Task: estimate the PBEsol on r2SCAN geometries result for Li substituted at the Ni position in non-crystalline Ni₅₅W₄₅ (mean over sites) (remark: not checked against measurements; a learned potential made the glass; only 1 site gave a value; sites were chosen for an easy hop of the host's atom).
Answer: solute–vacancy binding energy for an adjacent Ni vacancy (positive = attraction) -0.36 eV